{"formula": "SiSSe", "sg": "P21/c", "xc": "r2SCAN+D3(BJ)", "volume [Å³/atom]": 25.0}